Computed values

bare Ru(0001), intact adsorbed TiBr4, coverage 0.99 per nm² by r2SCAN on r2SCAN+rVV10 geometries (remark: partly dissociated, with a bond stretched by over 18%) -> Φ (with adsorbate) 4.48 eV
bare Ir(111), adsorbed product of the step WF5* → WF4* + F* (earlier: WF6 dissociates at its bond to F), coverage 0.98 per nm² by r2SCAN on r2SCAN+rVV10 geometries (remark: the product may have lower forms) -> Φ (with adsorbate) 6.26 eV
(110) surface of molybdenum with a 2×1 superstructure of oxygen in threefold hollows at half-monolayer coverage, intact adsorbed HfCl4, at a coverage of 0.89/nm² by r2SCAN on r2SCAN+rVV10 geometries (remark: at best metastable, as a reacted form is lower) -> Φ (with adsorbate) 5.62 eV